Computed values

the gas-phase reaction MoCl5 + Si(NH2)3 → MoCl4 + SiCl(NH2)3, second reactant: a molecular model of a K centre, which is a threefold Si with an unpaired electron; surface modeled: silicon nitride by ωB97X-D3(BJ) -> Hirshfeld atomic charge of molybdenum in product 1 0.61 e, d(Si–Cl) of the new bond in the second product 2.07 Å, MBO of the newly formed Si–Cl bond in product 2 1.10, charge on the silicon centre in the second product by Hirshfeld partitioning 0.44 e
MoO2Br2 + CO → MoOBr2 + CO2 (O transfer, gas phase) by ωB97X-D3(BJ) -> Hirshfeld atomic charge of molybdenum in product 1 0.67 e, d(C–O) of the new bond in the second product 1.16 Å, MBO of the newly formed C–O bond in product 2 2.11, charge on the carbon centre in the second product by Hirshfeld partitioning 0.35 e
the gas-phase abstraction MoF6 + H → MoF5 + HF by ωB97X-D3(BJ) -> Hirshfeld atomic charge of molybdenum in product 1 1.08 e, d(H–F) of the new bond in the second product 0.93 Å, MBO of the newly formed H–F bond in product 2 0.97
the gas-phase abstraction Mo(N(CH3)2)4 + H → Mo(CH3NCH2)(N(CH3)2)3 + H2 by ωB97X-D3(BJ) -> Hirshfeld atomic charge of molybdenum in product 1 0.73 e, length of the hydrogen–hydrogen bond formed in the second reaction product 0.76 Å, bond order (Mayer) of the H-H bond created in the second product 1.00